Simulation summary

GGA-PBEsol run on Ti₂Ge₃C₅ (P3m1, trigonal) finished: formation energy = 0.2 eV atom⁻¹
GFN1-xTB (tight binding) run on cubic BAs (F-43m), +3% uniaxial strain along [001] finished: lowest ω_opt(Γ) (< 0 if imaginary) = 685.9 cm⁻¹